DFT results

low-density a-InGaZnO₄ (ρ = 5.53 g/cm³), O atom (neighbours Zn at 1.87 Å (which has 4 O), In at 2.03 Å (4 O), In at 2.09 Å (4 O); 2.02 Å from the defect) at an O vacancy holding one H (charge 0; as H on metal; the missing O was bonded to 3 In and 1 Zn; nearest metals In at 1.8 Å, Zn at 2.2 Å, In at 2.5 Å, In at 2.7 Å and In at 2.8 Å)
functional: DFT (r2SCAN)
remark: not checked against measurements; a learned potential made the glass; it may ionize in a larger cell; this form is never the stable one in HSE06
¹⁷O Fermi contact term: -33.1 MHz
principal ¹⁷O hyperfine coupling constant of smallest magnitude: -22.7 MHz
intermediate-magnitude ¹⁷O A-tensor principal component: -23.0 MHz
largest-magnitude principal value of the ¹⁷O hyperfine tensor: -53.4 MHz